Calculated properties

When the aqueous oxidation of the Si-Si bond of Si(BH3⁻)(SiH3)(OH)-SiH3 (a cluster model of silicon with boron) by H2O2 (one-step oxidation, [etchant] = 1 M, 3 extra explicit H2O) is calculated with B3LYP-D4/C-PCM (remark: this method missed its lab check), the free-energy increase ΔG at 25 °C between the two states identified by ωB97M-V as setting the barrier is 108.1 kJ mol⁻¹.

We ran B3LYP-D4/C-PCM on the aqueous-phase hydrolysis of the Si-Ge linkage by water in the SiH2F-GeH3 cluster representing SiGe (associative pathway in pure water, 3 extra explicit H2O) (remark: this method missed its lab check; ωB97M-V's barriers for Ge and SiGe are far above those from measured etch rates) and found that its free-energy increase ΔG at 25 °C between the two states identified by ωB97M-V as setting the barrier is 80.5 kJ mol⁻¹.

We ran B3LYP-D4/C-PCM on the aqueous cleavage of the Hf-O bond of Hf(OH)3-OAl(OH)2(H2O) (a cluster model of doped or mixed HfO2) by water (+3 explicit H2O, pure H2O, hydrolysis) (remark: this method missed its lab check; the metal has fewer neighbors than in many solids, so may react far more easily than its film; the metal may hold too few waters; ωB97M-V's barriers on metals are below measured ones; forms with a further bridge, which can be much lower, were left out) and found that its free-energy increase ΔG at 25 °C between the two states identified by ωB97M-V as setting the barrier is 50.3 kJ mol⁻¹.

We ran B3LYP-D4/C-PCM on the oxidative reaction of H2O2 with the Si–H bond of SiH(GeH3)F–H (a molecular model of SiGe) in aqueous medium (3 additional explicit water molecules, 1 M etchant, stepwise oxidation) (remark: this method missed its lab check) and found that its free-energy increase ΔG at 25 °C between the two states identified by ωB97M-V as setting the barrier is 93.5 kJ mol⁻¹.

We ran B3LYP-D4/C-PCM on the oxidative reaction of H2O2 with the Ge–H bond of GeH(SiH3)F–H (a molecular model of SiGe) in aqueous medium (3 additional explicit water molecules, 1 M etchant, stepwise oxidation) (remark: this method missed its lab check; ωB97M-V's barriers for Ge and SiGe are far above those from measured etch rates) and found that its free-energy increase ΔG at 25 °C between the two states identified by ωB97M-V as setting the barrier is 126.4 kJ mol⁻¹.

We ran B3LYP-D4/C-PCM on the aqueous oxidation of the Si-Ge bond of SiH(SiH3)2-GeH3 (a cluster model of SiGe) by peracetic acid (3 further explicit waters, etchant at 1 mol/L, one-step oxidation) (remark: this method missed its lab check; ωB97M-V's barriers for Ge and SiGe are far above those from measured etch rates) and found that its free-energy increase ΔG at 25 °C between the two states identified by ωB97M-V as setting the barrier is 116.6 kJ mol⁻¹.

When the aqueous cleavage of the Ge-Si bond of Ge(SiH3)2(OH)-SiH3 (a cluster model of SiGe) by OH⁻ (3 further explicit waters, etchant at 1 mol/L, direct path with no adduct) is calculated with B3LYP-D4/C-PCM (remark: this method missed its lab check; ωB97M-V's barriers for Ge and SiGe are far above those from measured etch rates), the free-energy increase ΔG at 25 °C between the two states identified by ωB97M-V as setting the barrier is 92.0 kJ mol⁻¹.

We ran B3LYP-D4/C-PCM on the aqueous cleavage of the Si-O bond of Si(OH)2F-OSi(OH)3 (a cluster model of SiO2) by water (helped by acetic acid) (3 additional explicit water molecules, 1 M etchant, associative mechanism) (remark: this method missed its lab check) and found that its free-energy increase ΔG at 25 °C between the two states identified by ωB97M-V as setting the barrier is 66.5 kJ mol⁻¹.

When aqueous-phase Si–C scission by HF2⁻ in the Si(OH)3-CH2SiH3 cluster model of SiC or SiCO (4 additional explicit water molecules, 1 M etchant, associative mechanism) is calculated with B3LYP-D4/C-PCM (remark: this method missed its lab check), the free-energy increase ΔG at 25 °C between the two states identified by ωB97M-V as setting the barrier is 158.8 kJ mol⁻¹.

When the wet-etch step in which aqueous H2O2 breaks the Ge-O bond of the SiGe cluster model GeH2(SiH3)-OH while keeping its own O-O bond (3 additional explicit water molecules, 1 M etchant, associative mechanism) is calculated with B3LYP-D4/C-PCM (remark: this method missed its lab check), the free-energy increase ΔG at 25 °C between the two states identified by ωB97M-V as setting the barrier is 88.0 kJ mol⁻¹.

When Si(OH)3–OSiH3 + H3O⁺(aq) (Si–O acid hydrolysis, SiO2 cluster model) (3 additional explicit water molecules, 1 M etchant, associative mechanism) is calculated with B3LYP-D4/C-PCM (remark: this method missed its lab check; probably too high, as the hydronium must stay beside the bond), the free-energy increase ΔG at 25 °C between the two states identified by ωB97M-V as setting the barrier is 94.7 kJ mol⁻¹.

We ran B3LYP-D4/C-PCM on the aqueous cleavage of the Al-N bond of Al(OH)2(H2O)-NHAl(OH)2(H2O) (a cluster model of AlN) by H2O2 (keeping its O-O bond) (explicit solvation by 3 further H2O, 1 mol dm⁻³ etchant, mechanism in which the metal first coordinates the new ligand) (remark: this method missed its lab check; the metal has fewer neighbors than in many solids, so may react far more easily than its film; the metal may hold too few waters; ωB97M-V's barriers on metals are below measured ones; forms with a further bridge, which can be much lower, were left out) and found that its free-energy increase ΔG at 25 °C between the two states identified by ωB97M-V as setting the barrier is 68.3 kJ mol⁻¹.

When the splitting of the germanium model compound GeH2(GeH3)-GeH3 at the Ge-Ge bond by the HF2⁻ anion in water (direct reaction in 1 M etchant without forming an adduct, 3 extra explicit solvent waters) is calculated with B3LYP-D4/C-PCM (remark: this method missed its lab check; a lower path may exist; ωB97M-V's barriers for Ge and SiGe are far above those from measured etch rates), the free-energy increase ΔG at 25 °C between the two states identified by ωB97M-V as setting the barrier is 166.1 kJ mol⁻¹.

When the oxidative reaction of H2O2 with the Si–H bond of Si(GeH3)(SiH3)(OH)–H (a molecular model of SiGe) in aqueous medium (3 additional explicit water molecules, 1 M etchant, stepwise oxidation) is calculated with B3LYP-D4/C-PCM (remark: this method missed its lab check), the free-energy increase ΔG at 25 °C between the two states identified by ωB97M-V as setting the barrier is 112.9 kJ mol⁻¹.

We ran B3LYP-D4/C-PCM on the silicon nitride wet-etch step in which aqueous F⁻ with NH4⁺ breaks the Si-N bond of the model cluster Si(OH)3-N(SiH3)2 (extra explicit H2O: 3, etchant: 1 mol/L, preassociated, mechanism: associative) (remark: this method missed its lab check; ωB97M-V's Si-N barriers are far below those from measured etch rates) and found that its free-energy increase ΔG at 25 °C between the two states identified by ωB97M-V as setting the barrier is 72.6 kJ mol⁻¹.

When InF2(H2O)–OIn(OH)2(H2O) + H3O⁺(aq) (In–O acid hydrolysis, In2O3 cluster model) (hydrolysis in 1 M etchant with 3 extra explicit solvent waters) is calculated with B3LYP-D4/C-PCM (remark: this method missed its lab check; the metal has fewer neighbors than in many solids, so may react far more easily than its film; the metal may hold too few waters; ωB97M-V's barriers on metals are below measured ones; forms with a further bridge, which can be much lower, were left out), the free-energy increase ΔG at 25 °C between the two states identified by ωB97M-V as setting the barrier is 45.3 kJ mol⁻¹.

When the Si-Si cleavage step of SiGe etching by aqueous HF (modeled with the Si(GeH3)(SiH3)(OH)-SiH3 cluster) (3 additional explicit water molecules, 1 M etchant, associative mechanism) is calculated with B3LYP-D4/C-PCM (remark: this method missed its lab check), the free-energy increase ΔG at 25 °C between the two states identified by ωB97M-V as setting the barrier is 106.5 kJ mol⁻¹.

When the aqueous cleavage of the Si-O bond of Si(OH)3-OAs(OH)2 (a cluster model of arsenic-doped oxide) by HF with H3O⁺ (3 further explicit waters, etchant at 1 mol/L, its parts already together, associative path) is calculated with B3LYP-D4/C-PCM (remark: this method missed its lab check), the free-energy increase ΔG at 25 °C between the two states identified by ωB97M-V as setting the barrier is 43.5 kJ mol⁻¹.

When the aqueous oxidation of the Ge-H bond of GeH(GeH3)(OH)-H (a cluster model of germanium) by peracetic acid (3 further explicit waters, etchant at 1 mol/L, one-step oxidation) is calculated with B3LYP-D4/C-PCM (remark: this method missed its lab check; B3LYP-D4 and ωB97M-V disagree, so the saddle may be misplaced; ωB97M-V's barriers for Ge and SiGe are far above those from measured etch rates), the free-energy increase ΔG at 25 °C between the two states identified by ωB97M-V as setting the barrier is 80.2 kJ mol⁻¹.

When F⁻-assisted hydrolysis of the Si–N bond in the silicon nitride cluster model Si(NH2)3-NH2 in aqueous solution (3 additional explicit water molecules, 1 M etchant, associative mechanism) is calculated with B3LYP-D4/C-PCM (remark: this method missed its lab check; ωB97M-V's Si-N barriers are far below those from measured etch rates), the free-energy increase ΔG at 25 °C between the two states identified by ωB97M-V as setting the barrier is 89.1 kJ mol⁻¹.

When F⁻-induced Si–C bond rupture in Si(CH2SiH3)F2-CH2SiH3 (a molecular model of SiC or SiCO) in aqueous media (3 additional explicit water molecules, 1 M etchant, associative mechanism) is calculated with B3LYP-D4/C-PCM (remark: this method missed its lab check; B3LYP-D4 and ωB97M-V disagree, so the saddle may be misplaced), the free-energy increase ΔG at 25 °C between the two states identified by ωB97M-V as setting the barrier is 193.2 kJ mol⁻¹.

We ran B3LYP-D4/C-PCM on the reaction of the OH⁻ anion with Si(OH)2F–OSi(OH)3 (model compound for SiO2) that cleaves the Si–O linkage in water (1 further explicit water, etchant at 1 mol/L, associative path) (remark: this method missed its lab check; with so few waters the separated reactants lie too high, so the etchant seems too reactive) and found that its free-energy increase ΔG at 25 °C between the two states identified by ωB97M-V as setting the barrier is 53.2 kJ mol⁻¹.

We ran B3LYP-D4/C-PCM on the aqueous cleavage of the Si-O bond of Si(CH3)3-OSiH3 (a cluster model of a low-k organosilicate) by HF with HCl (3 further explicit waters, etchant at 1 mol/L, its parts already together, direct path with no adduct) (remark: this method missed its lab check) and found that its free-energy increase ΔG at 25 °C between the two states identified by ωB97M-V as setting the barrier is 90.8 kJ mol⁻¹.

When Ge(GeH3)2(OH)-H oxidation at the Ge-H bond (Ge cluster model, oxidant: HO2⁻, solvent: water) (one-step oxidation, [etchant] = 1 M, 3 extra explicit H2O) is calculated with B3LYP-D4/C-PCM (remark: this method missed its lab check; B3LYP-D4 and ωB97M-V disagree, so the saddle may be misplaced; ωB97M-V's barriers for Ge and SiGe are far above those from measured etch rates), the free-energy increase ΔG at 25 °C between the two states identified by ωB97M-V as setting the barrier is 90.7 kJ mol⁻¹.